## Cd4GeSiO8 (P2/m), +2.4% biaxial strain in the (010) plane
HSE results
longest distance from Si to its first shell of neighbours: 1.903 Å

## Hf3Br2Cl4 (P3m1), -0.75% biaxial strain in the (0001) plane
PET-OMat-S+D3(BJ) (machine-learned potential) results
energy relative to the unstrained cell: 1.070 meV/atom
mean in-plane stress, positive in tension: -1.070 GPa

## lithium hexachloroniobate (LiNbCl6) (No. 148)
r²SCAN results
calculated smallest direct gap: 2.567 eV

## α-diarsenic tritelluride, [001]–[010] shear strain: +1.5%
rev-vdW-DF2 results
hole mass (harmonic mean over directions): 0.128 m_e
energy relative to the unstrained cell: 0.800 meV/atom
shear stress: 0.594 GPa
lab value: unstrained As2Te3 (C2/m): hole mass 0.5 m_e

## Ag9InSn2 (No. 187), under biaxial strain of +1.5% in the (0001) plane
r²SCAN results
remark: doubtful
energy relative to the unstrained cell: 3.569 meV/atom

## post-aragonite calcium carbonate, at a pressure of 6 GPa
r²SCAN results
calculated band gap: 4.96 eV

## Mn3Fe7Co2Pd2 (P4mm)
r²SCAN results
remark: doubtful: the result may owe much to the strain of another method's geometry
largest spin moment on one atom: 3.047 μB

## TiSnPtS6 (P3m1), on the lattice of NbSnPtS6
r2SCAN+rVV10 results
mean distance to the nearest neighbour: 2.458 Å
mean distance from the Ti site to its 6 nearest neighbours: 2.451 Å

## LuSc3Ru6Ni2 (No. 160)
PET-OMat-S (machine-learned potential) results
volume: 15.9 Å³ per atom

## Ta4CrFe3 (No. 123)
GGA-PBEsol results
lattice constant a: 3.038 Å
lattice constant c: 12.09 Å
density: 14.04 g/cm³
mean distance to the nearest neighbour: 2.617 Å

## Ca2SO (Pmma)
r²SCAN results
volume: 18.4 Å³ per atom

## Hf4ZrS9Te (P3m1), +1% biaxial strain in the (0001) plane
HSE06+D3(BJ) results
density of states within about 0.4 eV of the Fermi level: 0.147 states/eV per atom